DFT results

compound & symmetry & case & functional & remark & result \\
\hline
ordered Hf$_{0.5}$Zr$_{0.5}$O$_{2}$ & Pc & F-Al pair (F$_{\mathrm{O}}$–Al$_{\mathrm{Hf}}$), ferroelectric orthorhombic phase with alternating (001) planes of Hf and Zr, q = 0, at the O site neighboring 2 Hf at 2.04–2.13 Å and 1 Zr at 2.17 Å & r²SCAN & such values missed their lab check, which had only other elements; the frozen core may make Hf's shifts 10 to 20% too large & ΔE$_{B}$(Hf 4f) w.r.t. perfect bulk (initial-state approx., 1 atom, 3.2 Å from defect center) 0.19 eV; ΔE$_{B}$(Hf 4f) w.r.t. perfect bulk (initial-state approx., 1 atom, 3.8 Å from defect center) -0.27 eV \\
HfSiO$_{4}$ & I4$_{1}$/amd & oxygen divacancy (V$_{\mathrm{O}}$–V$_{\mathrm{O}}$), defect charge of 0 & r²SCAN & such values missed their lab check, which had only other elements; the frozen core may make Hf's shifts 10 to 20% too large & ΔE$_{B}$(Hf 4f) w.r.t. perfect bulk (initial-state approx., 1 atom, 1.9 Å from defect center) -0.49 eV; initial-state Hf 4f BE shift vs. the perfect crystal (avg. of 2 atoms, 3.3 Å from defect center) 0.03 eV \\